formula  symmetry  system  theory  DOS within ~0.2 eV of EF [states/eV per atom]
Cu3SbTe4  I-42m, no. 121  (100)-oriented surface, 6.0-Å-thick slab  r2SCAN meta-GGA  0.501
Ta2Al3  Fdd2  (100) surface, 6.8 Å film  HSE06 hybrid DFT  0.375